{"compound": "TlZnMoO4(OH)", "space_group": "Pna21", "method": "r2SCAN+rVV10", "crystallographic density Dx [g/cm3]": 5.76, "E_compound − E_competing phases [meV atom⁻¹]": 46, "cohesive energy [eV/atom]": 4.61}
{"compound": "monoclinic AgScCl4", "space_group": "P2/c, monoclinic", "method": "r2SCAN+D4", "crystallographic density Dx [g/cm3]": 3.40, "E_compound − E_competing phases [meV atom⁻¹]": 13}
{"compound": "Zr3Sn", "space_group": "Cmcm", "method": "r2SCAN", "crystallographic density Dx [g/cm3]": 7.31, "E_compound − E_competing phases [meV atom⁻¹]": 29, "cohesive energy [eV/atom]": 5.48, "density of states at the Fermi level [per eV per atom]": 0.64}
{"compound": "Ca6Tl5F2", "space_group": "I4/mmm", "method": "PBE", "crystallographic density Dx [g/cm3]": 6.34, "E_compound − E_competing phases [meV atom⁻¹]": 24, "cohesive energy [eV/atom]": 3.06, "density of states at the Fermi level [per eV per atom]": 0.46}
{"compound": "cubic LiCuSn", "space_group": "F-43m, cubic", "method": "PBEsol", "crystallographic density Dx [g/cm3]": 5.82, "density of states at the Fermi level [per eV per atom]": 0.42}
{"compound": "tetragonal Li2ReRuP2", "space_group": "P-4m2, tetragonal", "method": "r2SCAN", "crystallographic density Dx [g/cm3]": 6.58, "E_compound − E_competing phases [meV atom⁻¹]": 136, "cohesive energy [eV/atom]": 4.49, "density of states at the Fermi level [per eV per atom]": 0.51}
{"compound": "orthorhombic CsNa2Sb", "space_group": "Pmmn, orthorhombic", "method": "r2SCAN+rVV10", "crystallographic density Dx [g/cm3]": 3.28, "E_compound − E_competing phases [meV atom⁻¹]": 2, "cohesive energy [eV/atom]": 2.02}
{"compound": "cubic Mg2PdAg", "space_group": "Fm-3m, cubic", "method": "r2SCAN", "crystallographic density Dx [g/cm3]": 6.50, "E_compound − E_competing phases [meV atom⁻¹]": 7, "cohesive energy [eV/atom]": 3.06, "density of states at the Fermi level [per eV per atom]": 0.32}
{"compound": "monoclinic sodium tellurate", "space_group": "P2/c, monoclinic", "method": "r2SCAN", "crystallographic density Dx [g/cm3]": 3.77, "E_compound − E_competing phases [meV atom⁻¹]": 71, "cohesive energy [eV/atom]": 3.74, "experiment": "Na2TeO4 (orthorhombic, Pbcn): density 4.28 g/cm³ (measured density)"}
{"compound": "Ti2CuAl5", "space_group": "P4/mmm", "method": "r2SCAN", "crystallographic density Dx [g/cm3]": 4.09, "E_compound − E_competing phases [meV atom⁻¹]": -24, "cohesive energy [eV/atom]": 4.35, "density of states at the Fermi level [per eV per atom]": 0.30}
{"compound": "monoclinic NbO2(OCN)", "space_group": "Pc, monoclinic", "method": "rev-vdW-DF2", "crystallographic density Dx [g/cm3]": 3.07}
{"compound": "orthorhombic CaGeO2(OH)2", "space_group": "Fdd2, orthorhombic", "method": "r2SCAN", "crystallographic density Dx [g/cm3]": 3.57, "E_compound − E_competing phases [meV atom⁻¹]": 3, "cohesive energy [eV/atom]": 4.72}
{"compound": "rhombohedral Pd3TlInSe2", "space_group": "R-3m, rhombohedral", "method": "r2SCAN", "crystallographic density Dx [g/cm3]": 9.20, "E_compound − E_competing phases [meV atom⁻¹]": 63, "cohesive energy [eV/atom]": 3.57, "density of states at the Fermi level [per eV per atom]": 0.37}
{"compound": "tetragonal SrCuSeF", "space_group": "P4/nmm, tetragonal", "method": "r2SCAN", "crystallographic density Dx [g/cm3]": 5.70, "E_compound − E_competing phases [meV atom⁻¹]": -14, "cohesive energy [eV/atom]": 4.53}
{"compound": "MgP", "space_group": "Fm-3m", "method": "PBEsol", "crystallographic density Dx [g/cm3]": 2.48, "density of states at the Fermi level [per eV per atom]": 0.72}
{"compound": "hexagonal LuAP", "space_group": "P63/mmc, hexagonal", "method": "r2SCAN", "crystallographic density Dx [g/cm3]": 7.35, "E_compound − E_competing phases [meV atom⁻¹]": 83, "cohesive energy [eV/atom]": 6.82, "experiment": "LuAlO3 (perovskite, Pnma): density 8.3 g/cm³ (single crystal, Ce-activated)"}